orthorhombic RePt3O6 [Cmmm] was studied in GGA-PBEsol (remark: without LO-TO splitting), where its highest Γ-point phonon frequency equals 649 cm-1.